{"formula": "excess Rh atom in non-crystalline W2N", "case": "seeded in the largest open-volume sites and relaxed, site-averaged", "xc": "PBEsol on r2SCAN geometries", "remark": "not checked against measurements; a learned potential made the glass; the glass settled further at some sites", "solution energy with bulk rhodium as the reference state [eV]": -0.28}
{"formula": "4H-carborundum", "case": "Cr interstitial, at the lowest point of the migration energy curve", "xc": "HSE06", "remark": "a doubtful electronic state; not checked against measurements", "relaxation volume in charge state 0 [Å3]": 7.3}